First-principles data

| Formula | Space group | System | Functional | Calculated E<sub>gap</sub> [eV] |
|---|---|---|---|---|
| ordered In<sub>0.25</sub>Al<sub>0.75</sub>N | No. 156 | -1.5% biaxial strain parallel to (0001) | HSE06@PBE | 2.48 |
| NiAs<sub>2</sub>O<sub>6</sub> | No. 162 | - | RPBE | 1.03 |